DFT results

* CuHg2BS4 [I-4], (100) surface, 5.4 Å film: r2SCAN E_surf 0.51 J/m2
* MgBeSi2P4 [I-4], Sb substituting for Si (site 2 of 2), 1 in 10: LAK M_tot per cell 0.999 μB, highest spin magnetic moment among all atomic sites 0.099 μB
* RhNiCu2Al4 [Amm2], neutral vacancy on the Rh sublattice, simulation box of 32 atoms: PBEsol density of states N(E) averaged over approximately E_F ± 0.4 eV 0.295 states/eV per atom
* BaAg2SnSe3Te [P1], Hg substituting for Ag (site 1 of 2), sublattice concentration 1/8: PBEsol theoretical highest occupied to lowest unoccupied eigenvalue gap 0.000 eV